With DFT (r2SCAN), we obtain for orthorhombic V3Al intermetallic [Cmcm] an average DOS within approximately ±0.2 eV of the Fermi level of 0.653 states/eV per atom and an energy relative to the P63/mmc phase of -100.0 meV per atom.
Calculations on monoclinic barium tantalum oxide Ba2Ta3O8 [C2/m] with PET-OMat-S (machine-learned potential) (remark: doubtful: it relaxed to a cell whose proportions differ from the given one's by over 8%) yield a cell volume per atom of 15.9 A^3/atom.
Calculations on rhombohedral BaRa2In3Si3H3 [R3] with PET-MAD-S 1.6 (machine-learned potential) yield a formation enthalpy of -0.38 eV per atom.
Calculations on tetragonal CrPd9Ag2 intermetallic [P4/mmm] (spin-unpolarized) with MVS yield an average DOS within approximately ±0.4 eV of the Fermi level of 1.273 states/eV per atom.
Calculations on KAlTe2 [P42/m] (+3% biaxial strain in the (001) plane, other dimensions held) with DFT-PBEsol yield a directionally averaged hole effective mass (harmonic mean) of 0.916 m0, a total energy per atom referenced to zero strain of 2.130 meV per atom and a mean in-plane normal stress in the tension-positive convention of 0.330 GPa.
With DFT-PBEsol, we obtain for cubic sodium lanthanum ruthenium hydride NaLaRuH6 [F-43m] a cell parameter a of 7.217 angstrom, a mass per unit volume of 4.753 g/cm³ and an average nearest-neighbor distance ⟨d_NN⟩ of 1.895 angstrom.
Calculations on tetragonal lanthanum cobalt germanide LaCoGe [P4/nmm] with rVV10 yield an average DOS within approximately ±0.2 eV of the Fermi level of 0.643 states/eV per atom, a degree of spin polarisation around E_F of 17.87 %, a largest local spin magnetic moment μ_spin of 0.558 μB, a magnetocrystalline anisotropy K per atom (K > 0 for an easy axis) of -0.034 meV per atom, a K_u of -0.256 MJ/m³ and an orbital moment of the most magnetic element of 0.027 μB.
With PBEsol+D3(BJ), we obtain for tetragonal ordered Cs0.5Rb0.5H [P4/mmm] ((110) biaxial strain, ε_∥ = +2.4%, ε_⊥ = 0) a total energy per atom referenced to zero strain of 3.498 meV per atom and a mean in-plane normal stress in the tension-positive convention of 0.955 GPa.